Computed values

## antiperovskite InSc3C (Pm-3m, #221)
RPA on RPBE's orbitals, for r2SCAN+rVV10's lowest face results
surface energy by the RPA: 1.72 J/m²

## Zr3MgN4 (I4/mmm, #139)
RPA on RPBE's orbitals, for r2SCAN+rVV10's lowest face results
surface energy by the RPA: 1.69 J/m²

## ZnMg2O3 (P-3m1, #164)
RPA on RPBE's orbitals, for r2SCAN's lowest face results
surface energy by the RPA: 0.97 J/m²

## Hf3ScN (Pm-3m, #221)
RPA on RPBE's orbitals, for r2SCAN's lowest face results
surface energy by the RPA: 1.83 J/m²

## cubic barium metastannate (Pm-3m, #221)
RPA on RPBE's orbitals, for r2SCAN's lowest face results
surface energy by the RPA: 1.34 J/m²

## Mg2BaO3 (Immm, #71)
RPA on RPBE's orbitals, for r2SCAN's lowest face results
surface energy by the RPA: 0.97 J/m²

## gamma-CuTi (P4/nmm, #129)
RPA on RPBE's orbitals, for r2SCAN's lowest face results
surface energy by the RPA: 2.11 J/m²

## Ti2CH (R-3m)
RPA on RPBE's orbitals, for r2SCAN's lowest face results
surface energy by the RPA: 1.49 J/m²